Computed values

When oxygen vacancy with incorporated fluorine near the interface between amorphous ZrO2 and the amorphous Al2O3 beneath it (z = 0.1 Å into amorphous Al2O3, with z = 0 at interface 1) is calculated with TASK (remark: one site in one model; the defect moves or rebonds away from this site; includes a wider rearrangement of the stack; the same calculation in HSE06 missed its lab check), the trap energy ET − EV for the +1/-1 transition, with respect to the a-ZrO2 valence band is 4.06 eV.
We ran HISS on missing O atom near the interface of amorphous ZrO2 with amorphous SiO2 (d = 1.3 Å from interface 2 into a-ZrO2, local coordination 3 × Zr) (remark: one site in one model; the glass itself may hold the carrier; the defect moves or rebonds away from this site; a nearby site is lower; a lower state of another sort isn't counted; a lower structure may be missing; the same calculation in HSE06 missed its lab check) and found that its trap energy ET − EV for the +2/0 transition, with respect to the a-ZrO2 valence band is 5.26 eV.